Computed values

monoclinic LaGa$_3$(001) slab [C2/m], 20.8 Å slab; DFT-LDA (remark: doubtful: it includes the strain energy of another functional's geometry); E$_{surf}$ 1.2 J m-2
rhombohedral ZrInSeS(11-20) slab [R3m], 7.2 Å slab; HSE06 hybrid DFT (remark: doubtful: it includes the strain energy of another functional's geometry); E$_{surf}$ 0.5 J m-2
MgCu2SiSSe3 [Cm], (010) surface, 11.9 Å film; DFT (PBEsol); E$_{surf}$ 0.6 J m-2
tetragonal Hf$_5$N$_4$(100) slab [I4/m], 7.1 Å slab; BLYP (remark: doubtful: it includes the strain energy of another functional's geometry); E$_{surf}$ 1.8 J m-2
tetragonal BaIrGe(100) slab [P4/nmm], 4.2 Å slab; r2SCAN meta-GGA; E$_{surf}$ 0.8 J m-2
monoclinic La$_8$PdSn$_2$(001) slab [C2/m], 19.3 Å slab; DFT (PBEsol); E$_{surf}$ 0.9 J m-2
cubic CrIrGa$_2$(110) slab [Fm-3m], 4.3 Å slab; r2SCAN meta-GGA (remark: doubtful: it includes the strain energy of another functional's geometry); E$_{surf}$ 1.3 J m-2
Pd4Al [P213], (001) surface, 9.9 Å film; HISS (remark: doubtful: it includes the strain energy of another functional's geometry); E$_{surf}$ 1.5 J m-2
Sn3As2S6 [P-3], (10-11) surface, 4.4 Å film; DFT (PBEsol); E$_{surf}$ 0.2 J m-2
monoclinic Mn$_2$Ag$_2$AsS$_6$(110) slab [C2/m], 5.1 Å slab; DFT (PBEsol) (remark: not the ground state); E$_{surf}$ 0.6 J m-2
trigonal InBP$_2$(11-20) slab [P3m1], 7.2 Å slab; r2SCAN+SOC (remark: doubtful: it includes the strain energy of another functional's geometry); E$_{surf}$ 0.0 J m-2
tetragonal Au$_6$AgIn$_2$(100) slab [P4$_2$/mnm], 8.9 Å slab; r2SCAN meta-GGA; E$_{surf}$ 0.9 J m-2
hexagonal Ti$_3$Cu$_4$Si$_2$(10-10) slab [P-62m], 5.2 Å slab; HISS (remark: doubtful: it includes the strain energy of another functional's geometry); E$_{surf}$ 2.5 J m-2
tetragonal SrYSe$_2$F(100) slab [P4/nmm], 6.1 Å slab; DFT (PBEsol); E$_{surf}$ 0.8 J m-2
orthorhombic RbAgO$_2$(100) slab [Cmcm], 4.6 Å slab; r2SCAN meta-GGA; E$_{surf}$ 0.2 J m-2
tetragonal Ca$_5$Pd$_4$Ag(101) slab [P4/mmm], 13.7 Å slab; DFT (PBEsol); E$_{surf}$ 1.2 J m-2
tetragonal FePt$_2$(001) slab [I4/mmm], 11.3 Å slab; EAM (force field); E$_{surf}$ 2.6 J m-2
tetragonal FeCoPt$_4$Ni$_2$(100) slab [I4/mmm], 5.7 Å slab; EAM (force field); E$_{surf}$ 2.5 J m-2
monoclinic GaAl$_2$Sb$_3$(010) slab [Cc], 19.5 Å slab; HISS+SOC (remark: doubtful: it includes the strain energy of another functional's geometry); E$_{surf}$ 0.6 J m-2
Hf5MoN6 [P-62m], (10-10) surface, 4.6 Å film; DFT (PBEsol); E$_{surf}$ 2.8 J m-2
trigonal Sc$_3$NiAu$_2$(10-10) slab [P-3m1], 4.0 Å slab; DFT (PBEsol); E$_{surf}$ 1.4 J m-2
orthorhombic silver indium sulfide(100) slab [Pmn2$_1$], 10.3 Å slab; PET-OMat-S (machine-learned potential); E$_{surf}$ 0.2 J m-2
tetragonal Fe$_3$Pt$_2$Ni(110) slab [P4/mmm], 5.6 Å slab; HISS (remark: doubtful: it includes the strain energy of another functional's geometry); E$_{surf}$ 1.8 J m-2
TaIr2Cu [I4/mmm], (100) surface, 5.9 Å film; rev-vdW-DF2 (remark: doubtful: it includes the strain energy of another functional's geometry); E$_{surf}$ 3.2 J m-2
tetragonal RhCu$_4$Zn$_5$(110) slab [P4/mmm], 4.2 Å slab; r2SCAN+SOC (remark: doubtful: it includes the strain energy of another functional's geometry); E$_{surf}$ 1.4 J m-2
trigonal LuAgTe$_2$(11-20) slab [P-3m1], 10.6 Å slab; r2SCAN+SOC; E$_{surf}$ 0.6 J m-2
Nb2Ru3Al [P4/mmm], (110) surface, 8.8 Å film; MACE-MPA-0 (machine-learned potential); E$_{surf}$ 2.0 J m-2
rhombohedral Ba$_2$Pd$_6$GaAl(11-20) slab [R-3], 6.6 Å slab; r2SCAN meta-GGA (remark: doubtful: it includes the strain energy of another functional's geometry); E$_{surf}$ 1.1 J m-2
Tl2CdGeS4 [I-42m], (001) surface, 13.0 Å film; SevenNet-l3i5 (machine-learned potential); E$_{surf}$ 0.5 J m-2
trigonal Ga$_3$N$_2$P(11-20) slab [P3m1], 8.5 Å slab; HSE06 hybrid DFT (remark: doubtful: it includes the strain energy of another functional's geometry); E$_{surf}$ 0.6 J m-2
arsenopyrite-type FeAsTe(010) slab, 9.1 Å slab; r2SCAN meta-GGA; E$_{surf}$ 1.0 J m-2
cubic MgPtAs(110) slab [F-43m], 8.6 Å slab; vdW-DF3-opt2 (remark: doubtful: it includes the strain energy of another functional's geometry); E$_{surf}$ 1.0 J m-2